With r²SCAN, we obtain for a neutral Ta interstitial in TaNbInC in P-6m2 (periodic cell with 32 atoms) a largest displacement of a host atom of 1.804 Å.
With GGA-PBEsol, we obtain for Cl substituting for C (site 2 of 2) in HfNb2Ti3C6 in C2/m (1 in 18) (remark: doubtful) a substitutional energy of 1.08 eV.
Calculations on a MoRh4(110) slab in I4/m (12.8 Å thin film) with GGA-PBEsol yield a specific surface energy of 2.94 J/m^2.
With LDA, we obtain for a (100) film of BaRuIrAs2 (~8 Å thick, outermost Ru replaced by Co) a DOS near EF (about ±0.2 eV) of 0.471 states/eV per atom, a DOS spin polarization near EF of -31.89 % and a maximum local spin moment of 0.586 Bohr magnetons.